First-principles data

H-Ge(100) surface (2×1, 1 H on each dimer atom), etch step (*Ge)2(*GeH)GeH + H2(g) → (*Ge)(*GeH)GeH2 + *GeH (H2 breaking the Ge-Ge back bond), 1.28 nm² slab model / r2SCAN+rVV10 / Ge-H distance at the transition state (a bond that the reaction forms, shorter of two): 2.21 Å / Ge-H distance at the transition state (a bond that the reaction forms, longer of two): 2.23 Å / TS bond distance of the H–H bond cleaved in the reaction: 0.79 angstrom / TS bond distance of the Ge–Ge bond cleaved in the reaction: 3.86 angstrom / lower bound on the wavenumber of the unstable (imaginary) mode at the TS: 455 cm^-1